Simulation summary

formula & space group & functional & exfoliation energy [meV/Å²] & exfoliation energy [meV/atom] & exfoliation energy from a better stacking [meV/Å²] & layer ionisation energy [eV] \\
\hline
CaCo2Mn4O12 & C2, no. 5 & r2SCAN+U+rVV10 & 22.0 & 24 & 23.6 & 8.74 \\